Computed values

Ta2NbCN2 (Pm), -1.5% biaxial strain in the (100) plane by DFT (PBE) → longest N bond length in the first coordination shell 2.194 angstrom, ε⊥ (normal to the (100) plane) 1.098 %
CaAg (Cmcm) by PW91 → calculated band-gap energy 0.00 eV
HfTa2NbN4 (P-6m2, no. 187), P-6m2 order with 20% unlike pairs by r2SCAN meta-GGA → mean density of states in a window of roughly ±0.4 eV centred on EF 0.236 states/eV per atom
In2Al2PAs3 (R3m, no. 160) by DFT (PBEsol) → average volume per atom 19.8 Å³/atom
NbVC (P3m1, no. 156) by DFT (PBEsol) → mean density of states in a window of roughly ±0.2 eV centred on EF 0.577 states/eV per atom, average vF 2.377 10⁵ m/s
LuYIn4Ga2 (Pmm2, no. 25), +1% biaxial strain in the (001) plane by vdW-DF-C09 → mean density of states in a window of roughly ±0.2 eV centred on EF 0.401 states/eV per atom, E_strain 1.809 meV atom⁻¹, average in-plane stress (tensile positive) 1.210 GPa
bcc Fe by DFT (PBE) → mean density of states in a window of roughly ±0.2 eV centred on EF 0.936 states/eV per atom, average vF 4.138 10⁵ m/s, spin polarisation in the vicinity of the Fermi level 46.72 %, maximum local spin moment 2.176 Bohr magnetons; vs expt.: ordered moment = 2.2 μB (for Fe, polarized neutron diffraction)
CoNi2Ag3 (Cm, no. 8) by DFT (PBEsol) → D_calc 10.04 g cm⁻³, average distance from each atom to its closest neighbor 2.498 angstrom, a 7.065 angstrom, length of lattice vector b 4.456 angstrom, unit-cell parameter c 5.293 angstrom, ∠(a, c) of the conventional cell 97.13 deg